DD-r2SCAN + one-dimensional multiphonon theory with HSE06 coupling predicts that the V_Si-C_Si complex in diamond cubic Si (net spin 1 μB at charge +1 and 0 μB at charge 0) (remark: the spin is unsure; may be a broken-symmetry spin state; such values missed their lab check badly, and real capture can be far faster) has a direct multiphonon capture cross-section at 300 K (hole capture at charge 0) of 4e-14 cm².

HSE06 + one-dimensional multiphonon theory predicts that the Ptᵢ defect in 4H-SiC (net spin 1 μB at charge +1 and 0 μB at charge 0) (remark: other routes probably dominate; such values missed their lab check badly, and real capture can be far faster) has a direct multiphonon capture cross-section at 300 K (electron capture at charge +1) of 5.6e-21 cm², a direct multiphonon capture cross-section at 150 K (electron capture at charge +1) of 8.5e-22 cm², a direct multiphonon capture cross-section at 450 K (electron capture at charge +1) of 3.4e-20 cm², a direct multiphonon capture coefficient at 300 K (electron capture at charge +1) of 1.1e-13 cm³/s and an activation energy of the capture cross-section near 300 K (electron capture at charge +1) of 0.10 eV.

HISS + one-dimensional multiphonon theory with HSE06 coupling predicts that the Al_Si defect in β-Si₃N₄ (net spin 1 μB at charge 0 and 0 μB at charge -1) (remark: from an extrapolated curve; near or past the s-wave limit, so it only shows fast capture; such values missed their lab check badly, and real capture can be far faster) has a direct multiphonon capture cross-section at 300 K (hole capture at charge -1) of 2.9e-13 cm².

HSE06 + one-dimensional multiphonon theory gives the V_Ga-Sn_Ga complex in wurtzite GaN (net spin 2 μB at charge 0 and 1 μB at charge -1) (remark: the carrier changes its orbital on the way; from an extrapolated curve; other routes probably dominate; such values missed their lab check badly, and real capture can be far faster) a direct multiphonon capture cross-section at 300 K (hole capture at charge -1) of 7.3e-18 cm², a direct multiphonon capture cross-section at 150 K (hole capture at charge -1) of 3.7e-18 cm², a direct multiphonon capture cross-section at 450 K (hole capture at charge -1) of 2e-17 cm², a direct multiphonon capture coefficient at 300 K (hole capture at charge -1) of 7.3e-11 cm³/s and an activation energy of the capture cross-section near 300 K (hole capture at charge -1) of 0.05 eV.

HSE06 + one-dimensional multiphonon theory gives the Li_Zn defect in ZnGaInO₄ in P2/m, monoclinic (with its cations ordered, net spin 2 μB at charge +1 and 1 μB at charge 0) (remark: the carrier changes its orbital on the way; from an extrapolated curve; other routes probably dominate; such values missed their lab check badly, and real capture can be far faster) a direct multiphonon capture cross-section at 300 K (electron capture at charge +1) of 1.9e-23 cm², a direct multiphonon capture cross-section at 450 K (electron capture at charge +1) of 2.8e-22 cm², a direct multiphonon capture coefficient at 300 K (electron capture at charge +1) of 4.4e-16 cm³/s and an activation energy of the capture cross-section near 300 K (electron capture at charge +1) of 0.16 eV.

r2SCAN + one-dimensional multiphonon theory with HSE06 coupling gives the Sr_Hf defect in monoclinic HfO₂ (net spin 1 μB at charge +1 and 0 μB at charge 0, in a metastable form at charge 0) (remark: the host also self-traps holes; from an extrapolated curve; near or past the s-wave limit, so it only shows fast capture; such values missed their lab check badly, and real capture can be far faster) a direct multiphonon capture cross-section at 300 K (hole capture at charge 0) of 1.6e-16 cm².